Computed values

GGA-PBEsol run on Sn2GeSi11C2 (space group Cm) finished: average Ge nearest-neighbor distance = 2.139 angstrom, average Sn nearest-neighbor distance = 2.492 angstrom
GGA-PBEsol run on Si2Ge (space group Pm, no. 6) finished: average Ge nearest-neighbor distance = 2.367 angstrom
r²SCAN run on ordered Sn0.75Ge1.25SiC (space group Cm, no. 8) finished: average Ge nearest-neighbor distance = 2.399 angstrom, average Sn nearest-neighbor distance = 2.380 angstrom
GGA-PBE run on SnGeNBr, sheet (remark: doubtful) finished: average Ge nearest-neighbor distance = 1.976 angstrom
r²SCAN run on ordered Sn0.25Ge0.5Si1.25C (space group Pm, no. 6) finished: average Ge nearest-neighbor distance = 2.037 angstrom, average Sn nearest-neighbor distance = 2.396 angstrom